First-principles data

PET-OMat-S (machine-learned potential) gives Ge(In) (site 2 of 2) in Al3GaIn2P6 (Pm) (1 in 4) a substitution energy of 0.74 eV.